DD-PBE0 gives the nitrogen-on-oxygen substitutional defect in InGaZnO4 (amorphous, 270 K/ps cooling) (original O-site coordination: 1 Zn + 2 In at 1.93, 2.06 and 2.13 Å, respectively) (remark: a learned potential made the glass; not checked against measurements, and a related check on crystals missed; a single hole may be bound too weakly; one site in one model; includes a lasting rearrangement of the glass) a transition level below conduction band (+1/0) of 1.38 eV and a transition level above valence band (+1/0) of 2.04 eV.

rev-vdW-DF2 predicts that SiH2Br2 adsorbed on the clean Cu(111) surface (adsorbed without dissociation, 1.14/nm²) (remark: at best metastable, as a reacted form is lower in r2SCAN+rVV10) has a shortest bond from adsorbate Si to surface Cu of 2.33 Å.

ωB97M-V//r2SCAN+rVV10 predicts that the reaction HfCl4 → HfCl3* + Cl* (dissociative adsorption) on bare bixbyite In2O3(111) (1.78 nm² cell) (remark: not checked against measurements) has a reaction energy (from the separated reactants to the product, at the best site found) of -3.80 eV.

rev-vdW-DF2//r2SCAN+rVV10 predicts that the reaction Hf(NMe2)4 → C8H23HfN4* + H* (by C-H scission; Hf(NMe2)4 = tetrakis(dimethylamido)hafnium) at a full inhibitor layer of butylamine (bound by BuNH2 → C4H10N* + ½ H2; 6.1 per nm²) on W(110) (clean surface) (1.48 nm² supercell) (remark: not checked against measurements; from a constrained structure, not a true saddle; the inhibitors move aside, over an unknown barrier) has a transition-state energy (relative to the separated reactants) of 6.76 eV, an activation barrier (from the adsorbed state) of 7.28 eV and a shift of the transition-state energy by the inhibitor (inhibited less uninhibited surface, each at its best site) of 9.80 eV.

LDA on r2SCAN+rVV10 geometries gives a free-standing (011) slab of polar orthorhombic (Pca21) ZrO2 with 8 cation layers (polar axis along c, 3 NH3 adsorbed on each surface per 38 Å² cell) (remark: not checked against measurements; includes the effect of the field from its faces' net charge; it may have no barrier to the lower form; only metastable) an excess energy per surface area (mean of both faces, relative to the crystal and free NH3 at 0 K) of 0.165 J/m² and an energy relative to the bulk monoclinic (P21/c) phase and free NH3 at 0 K of 88.8 meV per cation.

r2SCAN predicts that the N_O defect in a-In-Ga-O (In/Ga = 3/1) (charge -1, as a nitride ion, with N bonded to Ga at 2.14 Å, In at 2.17 Å, In at 2.22 Å, In at 2.28 Å, In at 2.56 Å) (remark: a learned potential made the glass) has a highest harmonic wavenumber of the defect's atoms, with the host held of 561 cm-1 and a Bader charge of that N of -1.60 e.

transition-state theory on HSE06-D3(BJ)//r2SCAN+rVV10 gives RuO4 adsorbed on a full inhibitor layer of 1,2,4-triazole (bound by triazole + OH* → C2H2N3* + H2O; 3.4 per nm²), less one molecule per cell, on a-SiO2 slab with 4.1 surface OH per nm² (A = 1.45 nm², P = 10 Pa) (remark: not checked against measurements; one patch of a glass that a learned potential made; the slab has a lower form; with estimated vibrations) a log10 of the equilibrium fractional coverage by the intact molecule, ignoring reactions (250 °C) of -7.0.

HSE06 gives a-In-Ga-Zn-O (In:Ga:Zn = 4:2:3) containing an O_i defect (at a site where it rests at charge 0 as a peroxide ion, with O bonded to In at 2.12 Å, In at 2.20 Å, In at 2.55 Å, and O bonded to Zn at 1.94 Å, In at 2.18 Å, Ga at 2.23 Å) (remark: a learned potential made the glass; not checked against measurements, and a related check on crystals missed; a single hole may be bound too weakly; one site in one model; includes a lasting rearrangement of the glass) an effective correlation energy U of -0.88 eV.

transition-state theory on ωB97M-V//r2SCAN+rVV10 gives the reaction [C6H4N3]* + HfCl4 → Cl* + [C6H4N3]HfCl3 at a full inhibitor layer of benzotriazole (bound by benzotriazole + NH2* → C6H4N3* + NH3; 3.4 per nm²), less one molecule per cell, on amorphous Si3N4 with 4.3 NH2 and 4.3 NH per nm² (1.16 nm² cell, gas at 10 Pa) (remark: not checked against measurements; its edge-sharing tetrahedra may be unusually reactive; one patch of a glass that a learned potential made; the slab has a lower form; with estimated vibrations) a Arrhenius activation energy of desorption of the gaseous product (250 °C) of 1.36 eV and a log10 of the rate constant of desorption of the gaseous product in s⁻¹ (250 °C) of 7.3.

r2SCAN+rVV10//rev-vdW-DF2 predicts that SiOC(CH3)(CHC(CH3)(O)) on Ru(10-11) (remark: the same calculation in rev-vdW-DF2 missed its lab check) has a formation energy (against CH4(g), H2O(g), SiH4(g) and H2(g)) of 1.66 eV.

transition-state theory on optB88-vdW//r2SCAN+rVV10 gives the reaction MoO2Cl2 → MoO2Cl* + Cl* on Mo(110) (clean surface) (A = 1.12 nm², P = 10 Pa) (remark: r2SCAN+rVV10 missed its lab check on sticking probabilities; a structure isn't fully relaxed; an upper limit; no saddle was found; other bonds change too; the adsorbed molecule has a nearly broken bond) a log10 of the net rate per site in s⁻¹, ignoring competing reactions (150 °C) of 4.3, a log10 of the net rate per site in s⁻¹, ignoring competing reactions (250 °C) of 4.2, a log10 of the net rate per site in s⁻¹, ignoring competing reactions (350 °C) of 4.2 and a log10 of the net rate per site in s⁻¹, ignoring competing reactions (450 °C) of 4.1.

PBEsol ΔSCF on r2SCAN+rVV10 geometries predicts that a surface Hf atom (bonded to 7 O; 1.8 Å below the adsorbate-free surface's top heavy atom) beside intact adsorbed HfCl4 on hydroxylated monoclinic HfO2(-111), with 2.3 terminal OH and 2.3 bridging OH per nm² (coverage 0.76 per nm²) (remark: its lab check passed, but had no case like this; partly dissociated, with a bond stretched by over 18%; at best metastable, as a reacted form is lower; a bond of the surface opens; less sure for a transition metal in a compound) has a core-level Hf 4f7/2 binding-energy shift (relative to the substrate's own line) of -0.02 eV.

r2SCAN gives an O atom (bonded to 3 In and 1 Ga; 2.90 Å from the defect) at an O vacancy holding one H (charge -1; as H on metal; the missing O was bonded to 3 In and 1 Zn; nearest metals Ga at 1.6 Å, In at 1.7 Å, In at 2.4 Å, Zn at 3.0 Å and In at 3.6 Å) in amorphous In-Ga-Zn-O (In:Ga:Zn = 2:1:1) (remark: not checked against measurements; a learned potential made the glass; metals trap two of the electrons, and in HSE06 such forms are almost never as stable as charge +1; without the cell's charged background, about 0.2 eV higher per unit of positive charge; with the core hole its sign may differ) an initial-state O 1s binding-energy shift (relative to its element's mean in the defect-free film) of 0.53 eV and an initial-state O 1s binding-energy shift (relative to the same atom without the defect) of 0.19 eV.

ωB97M-V//ωB97X-D3(BJ) predicts that the gas-phase dissociation SiMeI3⁻ → SiMeI2⁻ + I (remark: not checked against measurements) has a dissociation energy at 0 K of 1.63 eV.

rev-vdW-DF2 predicts that Co(0001): AlH(acac)* -> AlH* + acac* (acac: acetylacetonate) (remark: this method missed its lab check) has an activation barrier from the adsorbed reactant of 1.50 eV.

r2SCAN predicts that interstitial C at the interfaces of SiO2 with both polar surfaces of 4H-SiC (2.2 Å inside the a-SiO2 layer, measured from interface 2 with the C-face (000-1) of 4H-SiC, charge +2: bonded to 2 O + 1 Si, charge -2: bonded to 1 O + 2 Si) (remark: one site in one model; includes a wider rearrangement of the stack; the same calculation in HSE06 missed its lab check) has an effective correlation energy U (charge +1) of 0.22 eV, an effective correlation energy U (charge 0) of 2.19 eV and an effective correlation energy U (charge -1) of 1.02 eV.